ScV2 in I4/mmm, tetragonal was studied in SevenNet-l3i5 (machine-learned potential) (remark: without LO-TO splitting), where its highest zone-center phonon equals 235 cm⁻¹.

Within hybrid DFT (HSE06), a (0001) film of MoRu2 (about 13 Å thick, with Fe for the outermost Ru) (remark: doubtful) is found to have a work function of 4.25 eV.

Within SCAN+rVV10, a neutral Sn-site vacancy (next to 3 Au and 3 Cu) in AuCuIn2Sn4 in P3m1, trigonal (32 atoms per supercell) is found to have a density of states within about 0.4 eV of the Fermi level of 0.469 states/eV per atom.

Within DFT (r2SCAN), the (1 1 0) AlAuCaSr surface in Amm2, orthorhombic (thickness t = 6.2 Å) is found to have a work function of 3.09 eV.

PdV5 in Cmmm, orthorhombic was studied in MACE-MPA-0 (machine-learned potential), where its formation energy equals -0.09 eV per atom.

Within r2SCAN+SOC, the (0 0 1) Cs2F7Pa surface in C2/c, monoclinic (thickness t = 7.0 Å) (remark: doubtful: it includes the strain energy of another functional's geometry) is found to have a surface energy of 0.19 J/m².

Mo substituting for Ge (site 5 of 6) in GeS2 in Pc, monoclinic (1/12 substitution) was studied in DFT (PBEsol), where its change in volume per atom equals -7.189 %.

Within HSE06+D3(BJ), Nb substituting for Si in CdI2-type S2Si (dopant: Nb, 11.1%) is found to have a net spin moment of the cell of 1 μB and a largest spin moment on one atom of 0.624 μB.